{"formula": "RbAsF₆", "sg": "R-3m, rhombohedral", "xc": "r2SCAN meta-GGA", "heat of formation [eV per atom]": -2.6}
{"formula": "Sr₂CdS₃", "sg": "P2/m, monoclinic", "xc": "r2SCAN+rVV10", "cell volume per atom [Å³ per atom]": 27}
{"formula": "TlV₃O₈", "sg": "Cmcm, orthorhombic", "xc": "r2SCAN meta-GGA", "magnetic moment per atom [μB per atom]": 0.0}
{"formula": "CaCrO₃", "sg": "Pnma, orthorhombic", "xc": "r2SCAN+U", "crystal density [g/cc]": 4.44, "E_compound − E_competing phases [meV per atom]": 46}
{"formula": "MgIn₂SnN₄(100)", "sg": "I-4, tetragonal", "xc": "the study of adsorption in HSE06 (starting from r2SCAN+rVV10's structures)", "hybrid-DFT (HSE06) adsorption energy for *O [eV]": -0.42}
{"formula": "Nb₃Si₂S₆F₆", "sg": "Cm, monoclinic", "xc": "vdW-DF3-opt2", "exfoliation energy per unit area [meV Å⁻²]": 8.3}
{"formula": "In₂Ti₆N₇", "sg": "R-3m, rhombohedral", "xc": "r2SCAN meta-GGA", "cell volume per atom [Å³ per atom]": 11}
{"formula": "Sr₂CaPtAsTe₂", "sg": "P6₃/mmc, hexagonal", "xc": "r2SCAN meta-GGA", "crystal density [g/cc]": 5.97, "E_compound − E_competing phases [meV per atom]": 80, "cohesive energy (E_coh) [eV per atom]": 4.26, "DOS at the Fermi level [per eV per atom]": 0.37}
{"formula": "Pd3Te", "sg": "I-4", "xc": "r2SCAN meta-GGA", "modulus of elasticity in shear [GPa]": 12, "Young's modulus [GPa]": 34}
{"formula": "orpiment (As₂S₃)", "sg": "P2₁/c, monoclinic", "xc": "G₀W₀@r2SCAN (with r2SCAN's spin-orbit coupling added)", "computed G0W0+SOC direct band gap [eV]": 3.22, "smallest vertical gap minus band gap by single-shot GW including spin-orbit effects [eV]": 0.23}
{"formula": "Ni₃Al₂Si₃(101)", "sg": "P4/nmm, tetragonal", "case": "nonmagnetic calculation", "xc": "r2SCAN meta-GGA", "vacuum work function [eV]": 4.8}
{"formula": "V₂Ga", "sg": "P4/nmm, tetragonal", "xc": "r2SCAN meta-GGA", "bulk modulus B0 [GPa]": 119}
{"formula": "LaPd₂", "sg": "P4/nmm, tetragonal", "xc": "r2SCAN meta-GGA", "cell volume per atom [Å³ per atom]": 22}
{"formula": "NaZr₂In₃", "sg": "P4/mmm, tetragonal", "xc": "r2SCAN+rVV10", "magnetic moment per atom [μB per atom]": 0.0}
{"formula": "MnFeOs₂", "sg": "Ama2, orthorhombic", "xc": "r2SCAN meta-GGA", "cell volume per atom [Å³ per atom]": 13}
{"formula": "ordered Sr₀.₅Ca₀.₅Se₀.₅S₀.₅", "sg": "R3m, rhombohedral", "xc": "r2SCAN+rVV10", "cell volume per atom [Å³ per atom]": 26}
{"formula": "Y₇MnSc₄N₁₂", "sg": "Cm, monoclinic", "xc": "r2SCANh", "computed energy band gap [eV]": 1.2}
{"formula": "CuGaTeSe", "sg": "Cc, monoclinic", "xc": "r2SCAN+rVV10", "cell volume per atom [Å³ per atom]": 24}
{"formula": "MgTc₂O₈", "sg": "P-3m1, trigonal", "case": "neutral O vacancy (VO)", "xc": "r2SCAN meta-GGA", "vacancy-induced change in total magnetic moment [Bohr magnetons]": 0.00}
{"formula": "MgTiTa₂N₄(10-11)", "sg": "P-3m1, trigonal", "xc": "r2SCAN meta-GGA", "specific surface energy [J/m2]": 2.5}
{"formula": "Rb₃Rh₂I₉(10-10)", "sg": "P6₃/mmc, hexagonal", "case": "against: TiO2", "xc": "r2SCAN+rVV10", "remark": "about 0.3 eV more on a face of like energy", "ionization potential (semilocal DFT) [eV]": 5.37, "semilocal electron affinity χ = E_vac − EC [eV]": 4.35}
{"formula": "Na3SbO", "sg": "P1", "xc": "r2SCAN meta-GGA", "heat of formation [eV per atom]": -1.0}
{"formula": "CsZr₁₂Ge₁₂Sb₈Te₄", "sg": "Fmmm, orthorhombic", "xc": "r2SCAN+rVV10, for its lowest face", "γs [J/m2]": 0.20, "work function Φ [eV]": 2.45}
{"formula": "Ga₃AsTe₃", "sg": "R3m, rhombohedral", "xc": "r2SCAN+rVV10", "crystal density [g/cc]": 5.58, "E_compound − E_competing phases [meV per atom]": 31, "cohesive energy (E_coh) [eV per atom]": 3.18}
{"formula": "CuMg₈Mn₇O₂₄", "sg": "P-1, triclinic", "xc": "r2SCAN+U", "E_compound − E_competing phases [meV per atom]": 26}
{"formula": "Re₂Pd₃", "sg": "R-3m, rhombohedral", "xc": "r2SCAN meta-GGA", "magnetic moment per atom [μB per atom]": 0.0}
{"formula": "Nb3Ru", "sg": "Fm-3m", "case": "(111) surface", "xc": "r2SCAN+rVV10", "specific surface energy [J/m2]": 3.2}
{"formula": "FeSb₈(BF₄)₇F₃₆(110)", "sg": "Cm, monoclinic", "xc": "r2SCAN+rVV10", "specific surface energy [J/m2]": 0.1}
{"formula": "KRh₂Sb₂", "sg": "I4/mmm, tetragonal", "xc": "r2SCAN+rVV10", "cell volume per atom [Å³ per atom]": 25}
{"formula": "V24Si24SbAs22Te", "sg": "Cm", "xc": "r2SCAN meta-GGA", "heat of formation [eV per atom]": -0.4}
{"formula": "HfNi₄Zn(111)", "sg": "F-43m, cubic", "case": "nonmagnetic calculation", "xc": "r2SCAN meta-GGA", "specific surface energy [J/m2]": 2.1}
{"formula": "diamond-cubic Ge", "sg": "Fd-3m, cubic", "experiment": "shear modulus = 53.82 GPa (cubic, 298 K), Young's modulus = 132 GPa", "xc": "r2SCAN meta-GGA", "modulus of elasticity in shear [GPa]": 55, "Young's modulus [GPa]": 132}